{"formula": "clean Si(001)-2×1", "case": "band of the rock of AsH2 bonded to Si (one mode per cell) at the reacting site after the step AsH3(g) → AsH2* + H* (at neighbouring atoms of two dimers in one row (bare Si and bare Ge)), 2.4 nm² cell", "xc": "DFT (PBEsol)", "remark": "not checked against measurements; the product may have lower forms", "infrared intensity (per cell, field normal to the surface) [km/mol]": 2.4}
{"formula": "(101)-oriented alpha-cristobalite SiO2 with 4.9 Q3 Si-OH surface sites per nm²", "case": "band of the bend of OH bonded to Si (mixed with the motion of the slab's own bonds; Si-O stretch of OH bonded to Si; the higher in wavenumber of 2 such; 4 modes per cell) at the reacting site before the step O-H* + Hf(OMe)4 → O-Hf(OMe)3* + MeOH, 1.6 nm² supercell", "xc": "DFT (PBEsol)", "remark": "not checked against measurements; rough, from few k-points", "infrared intensity (per cell, summed over both in-plane directions) [km/mol]": 290}